Computed values

Crystal, Space group, System, Theory, Theoretical band gap [eV]
Sr2HfRuO6, No. 123, biaxially strained by -1.5% in the (110) plane, optB88-vdW, 0.0